In4AlPAs4 [I-4m2], (100) surface, 8.4 Å film by r²SCAN+D3(BJ)-ATM => calculated band gap E_g 1.40 eV